Crystal  Case  Functional  Remark  Shortest bond length between an S atom of the adsorbate and an Hf atom of the surface [Å]  Shortest S-H···O hydrogen bond length, from adsorbate H to acceptor O [Å]  Largest change in sulfur-hydrogen bond length on adsorption [Å]
H2S adsorbate on a bare m-HfO2(001) slab  coverage 0.95 per nm², intact  r2SCAN+rVV10  the surface is metastable, as it has a lower form; at best metastable, as a reacted form is lower in r2SCAN+rVV10  2.75  1.89  0.034